First-principles data

At the r2SCAN+rVV10 level, a surface N atom (bonded to 2 Si, and to C of the adsorbate; 2.7 Å below the adsorbate-free surface's top heavy atom) beside reacted CF2 (inserted into a surface Si-N bond) on non-crystalline Si2N2O with 1.7 NH2, 3.4 OH and 3.4 NH terminations per nm² (0.85 nm⁻² coverage) (remark: one small patch, and a learned potential made the glass; the surface is metastable, as it has a lower form; other products may be lower) shows a shortest N–Si bond of 1.72 Å, a longest N–Si bond of 1.77 Å and a N–C bond length to the adsorbate of 1.40 Å.